orthorhombic perovskite SrPbO$_{3}$ by r2SCAN+rVV10 => net magnetic moment μ 0.00 μ_B/atom
ordered Sn$_{0.5}$Ge$_{0.5}$O$_{2}$ (space group No. 109) by r2SCAN => density ρ 6.58 g/cm3, energy above the convex hull of competing phases 48 meV atom⁻¹, cohesive energy E$_{c}$ 4.84 eV/atom